Simulation summary

BaMnSO [P21/m, No. 11], +2% biaxial strain in the (010) plane / PBEsol (remark: doubtful: it relaxed to a cell whose proportions differ from the given one's by over 8%) / net spin moment 0.00 μB/atom
Ag2VPO6 [C2/m, No. 12], -2% biaxial strain in the (010) plane / PBEsol / E(ε) − E(0) 3.708 meV per atom / average of the two in-plane principal stresses (tension taken as positive) -2.559 GPa
In5PAs4 [I-4m2, No. 119], -1.2% biaxial strain in the (001) plane / HSE06 (remark: doubtful: the k-mesh, or the interpolation on it, may be too coarse) / calculated E_g (direct) 0.610 eV
Pt2GeSi [Fm-3m, No. 225] / PBEsol / bulk modulus B_0 188 GPa
CsLiNiF6 [P312, No. 149], on the lattice of CsLiPdF6 / HSE06 / average nearest-neighbor distance 1.957 angstrom / average nearest-neighbor distance at the 6-coordinate Ni site 1.776 angstrom
V4MoAl [P4/mmm] / r2SCAN / lowest optical phonon frequency at Γ (imaginary shown as negative) 99.06 cm⁻¹
SrZnO2 [P3121] / r2SCAN+D4 / hole effective mass m_h* harmonically averaged over directions 2.500 m0
RbTlS [R3m] / HSE12s+SOC / cell volume per atom 34.3 A^3/atom
SnGeSi4 [Cm, No. 8] / LDA / hole effective mass m_h* harmonically averaged over directions 0.173 m0
Pb2CdI6 [P-31m, No. 162] / PET-OMAD-S+D3(BJ) (machine-learned potential) / C44 8.55 GPa / Voigt-Reuss-Hill Poisson ratio ν_VRH 0.320
FrInS2 [C2/c] / r2SCAN / average distance from Fr to its 6 nearest neighbors 3.800 angstrom
1T-CoTe2 / PBEsol / phonon resistivity ρ_ph perpendicular to c at room temperature 18.62 μΩ cm / phonon-limited resistivity along the c axis at room temperature 41.30 μΩ cm / electron-phonon coupling parameter 0.477 / electron mean free path λ (300 K) 6.652 nm
CsTlLi2Sn2S4 [Cm, No. 8] / MACE-MPA-0 (machine-learned potential) (remark: without LO-TO splitting) / highest-frequency Γ mode without LO–TO splitting 418 cm⁻¹
In6P3BiSb2 [P3m1, No. 156] / LDA / formation energy per atom -0.08 eV per atom
NiAlSb [F-43m, No. 216] / PET-OMat-S (machine-learned potential) / Voigt–Reuss–Hill shear modulus 35.49 GPa / Young's modulus E in the Hill approximation 95.01 GPa / C11 152.1 GPa / C12 71.20 GPa / C44 32.52 GPa / Voigt-Reuss-Hill Poisson ratio ν_VRH 0.339
NaAgMgSiTe4 [I-4, No. 82] / TASK / conduction-band effective mass 0.88 m0
Mg2SnSiO6 [C2/m, No. 12] / PET-OMAD-S (machine-learned potential) / bulk modulus B_0 167 GPa
HfTiZrNi4Sb4 [I-4] / N12 / formation energy per atom -0.64 eV per atom
Cu2CrS4 [I-42m, No. 121] / r2SCAN (remark: doubtful: it includes the strain energy of another functional's geometry) / formation energy per atom -0.46 eV per atom
ZrSe2I2 [C2/m, No. 12], +2% biaxial strain in the (001) plane, other dimensions held / r2SCAN+D3(BJ)-ATM / calculated electronic band gap 1.44 eV
MgTi2Pd3 [P4/mmm, No. 123] / SOGGA / density of electronic states g(E) within roughly 0.2 eV on either side of the Fermi level 0.995 states/eV per atom
L21 MnCo2Al, +0.8% biaxial strain in the (001) plane / r2SCAN / cell volume per atom 11.4 A^3/atom
Ga5P2AsSb2 [I-4m2, No. 119] / GAM / cell volume per atom 25.6 A^3/atom
HgTe [F-43m], +1% uniaxial strain along [111] / HSE06 / calculated electronic band gap 0.00 eV [measured: unstrained HgTe (F-43m): band gap 0.0 eV (300 K)]